Computed values

With HSE06-D3(BJ)//r2SCAN+rVV10, we obtain for the reaction Zr(NH2)2* + F* + NH3(g) → Zr(NH2)3* + HF(g) at a top Zr atom (originally bonded to 6 F; already out on the surface, 6.4 Å from its lattice site) on fluorinated ($\bar{1}$11) surface of monoclinic ZrO$_{2}$ with 18.0 F atoms per nm² (1.33 nm² cell of a rebuilt version of the surface) (remark: not checked against measurements; a state may be metastable; includes a rearrangement of the surface; the surface has many rebuilt forms, and lower ones may exist; the surface is metastable, as it has a lower form) an energy change on ligand uptake of 0.17 eV.